Computed values

Task: estimate the HLE17 result for NaCuC2 (space group P4/mmm, #123).
Answer: direction-averaged hole mass mh (harmonic mean) 2.110 m_e

Q: What does TPSS give for K2PtI4 (space group P4/mmm, #123)?
A: The direction-averaged hole mass mh (harmonic mean) is 2.056 m_e.